Simulation summary

Q: What does r²SCAN+rVV10 give for CsLiAc2S4 [Cmcm]?
A: The mean Bader basin volume (Cs) is 38.4 Å³, the mean Bader basin volume (Li) is 3.6 Å³, the mean Bader basin volume (Ac) is 25.3 Å³ and the mean Bader basin volume (S) is 36.9 Å³.